Computed values

Q: What does DD-r2SCAN give for B on Si's site next to Sc on Si's site in 4H-SiC in P63mc (in its lowest form at each charge) (remark: the pair may not be bound; not checked against measurements)?
A: The relaxation volume (charge -2, Fermi level at the valence band top) is 4.0 Å³, the relaxation volume (charge -2, Fermi level at the conduction band bottom) is 3.0 Å³, the slope of the formation energy with tensile biaxial strain in the (001) plane (charge -2, Fermi level at the valence band top) is -115 meV/%, the slope of the formation energy with tensile strain under uniaxial stress along [100] (charge -2, Fermi level at the valence band top, minimum over orientations) is -51 meV/% and the slope of the formation energy with tensile strain under uniaxial stress along [100] (charge -2, Fermi level at the valence band top, maximum over orientations) is -35 meV/%.

Task: estimate the DFT-r2SCAN result for N on O's site next to Sc on Hf's site in monoclinic HfO2 in P21/c (in its lowest form at each charge) (remark: not checked against measurements).
Answer: relaxation volume (charge +1, Fermi level at the valence band top) 2.1 Å³ and relaxation volume (charge +1, Fermi level at the conduction band bottom) 3.0 Å³